Calculated properties

ordered Ta1.5Nb1.5CB2 (P-3m1) by MACE-MPA-0 (machine-learned potential) (remark: without LO-TO splitting) => highest optical phonon frequency at Γ 687 cm^-1